| compound | case | functional | remark | electron affinity [eV] |
|---|---|---|---|---|
| InGaSSe | sheet, in-plane εxx = εyy = +0.5% | PBE0@PBE | doubtful | 3.76 |
| Sr5SnO6 | sheet | r2SCAN meta-GGA | doubtful | 0.71 |
| In2SeS | sheet, uniaxial strain of +1.2% parallel to the shortest primitive vector | HSE06@PBE | doubtful | 4.42 |
| HfTe2I2 | sheet | DFT (PBEsol) | - | 4.22 |
| WTeS | sheet | DFT (PBE) | - | 3.49 |
| WMoS4 | sheet, uniaxial strain of +3.2% parallel to the shortest primitive vector | HSE06@PBE | - | 3.81 |
| CaZnCl4 | sheet | PBE+D3(BJ) | - | 3.91 |
| gallium trichloride (GaCl3) | sheet | DFT-LDA | - | 4.07 |
| WMoS2Te2 | sheet, in-plane εxx = εyy = +1.2% | DFT (PBEsol) | - | 3.89 |
| BiSbSeTe2 | sheet | DFT (PBEsol) | doubtful | 4.25 |
| GeAs2STe3 | sheet | DFT (PBE) | doubtful | 4.02 |
| AgSbBr4 | sheet | DFT-LDA | - | 4.84 |
| SnPtSe4 | sheet, in-plane εxx = εyy = +1.5% | DFT (PBE) | - | 4.66 |
| indium monoselenide (InSe) | sheet, in-plane εxx = εyy = +2% | HSE06@PBE | - | 3.44 |
| PbBi2Te4 | sheet | HSE06@PBE | - | 4.14 |
| ReNbS2Te2 | sheet, +1.2% biaxial strain in its plane | HSE06 hybrid DFT | doubtful | 3.54 |
| PbTiBr6 | sheet | DFT (PBEsol) | - | 5.24 |
| Hf2TiSe6 | sheet, uniaxial strain of +2% in the sheet plane, transverse to the shortest primitive vector | r2SCAN meta-GGA | - | 5.24 |
| GaSe | sheet, +0.5% uniaxial strain along a shortest lattice vector | r2SCAN meta-GGA | - | 3.62 |
| PbPtSe4 | sheet | DFT (PBE) | - | 5.25 |
| germanium selenide (GeSe) | sheet, uniaxial strain of +2% in the sheet plane, transverse to the shortest primitive vector | DFT (PBE) | - | 3.39 |
| VReS4 | sheet, in-plane εxx = εyy = +2% | DFT (PBEsol) | - | 4.69 |
| BiSbTe3 | sheet, +1.5% biaxial strain in its plane | HSE06 hybrid DFT | doubtful | 4.50 |
| As4S3Se3 | sheet, lattice parameters set to Sb4S3Se3 values | TPSS | doubtful | 5.20 |